Crystal, System, Method, Remark, Trap level Et − Ev (3+/2+) [eV], Trap depth Ec − Et (3+/2+) [eV], Trap level Et − Ev (2+/+) [eV], Trap depth Ec − Et (2+/+) [eV]
rutile magnesium fluoride, W at an interstitial site, r2SCAN with HSE06 band edges, "a lower state may be missing; spin-orbit coupling matters here, and is left out; less sure for a partly filled d or f shell; an unsure finite-size correction; a charge may not be stable; the host's gap may be too narrow", 5.83, 3.64, 6.02, 3.45